DFT results

| Formula | Symmetry | Case | Theory | Ionization energy [eV] |
|---|---|---|---|---|
| (0001)-oriented Ca2Ga2Se5 surface | P-3m1, #164 | - | r2SCAN+rVV10 | 5.40 |
| (110)-oriented ThTaN3 surface | Pm-3m, #221 | - | r2SCAN+rVV10 | 5.22 |
| (112)-oriented Ca2AgSbO6 surface | P21/c, #14 | - | r2SCAN+rVV10 | 6.28 |
| (110)-oriented clinopyroxene MgGeO3 surface | C2/c, #15 | - | r2SCAN+rVV10 | 7.26 |
| (110)-oriented double perovskite Ba2NiMoO6 surface | Fm-3m, #225 | - | r2SCAN+U | 5.70 |
| (0001)-oriented InGeSe surface | R-3m, #166 | - | r2SCAN+rVV10 | 5.73 |
| (001)-oriented Sb2OS2 surface | P4/nmm, #129 | - | r2SCAN+D4 | 4.56 |
| (0001)-oriented RbNiAsO4 surface | R-3, #148 | - | r2SCAN+U | 4.31 |
| Sr2Cu2HfSe5 | C2/m | (10-1) surface | r2SCAN+rVV10 | 4.82 |
| (0001)-oriented SrAl2Sb2O7 surface | R32, #155 | - | r2SCAN meta-GGA | 5.00 |
| wurtzite-stannite Cu2ZnGeS4 | Pmn21 | (010) surface | r2SCAN+rVV10 | 5.07 |
| LiMgSbO4 | Imma | (110) surface | r2SCAN meta-GGA | 6.62 |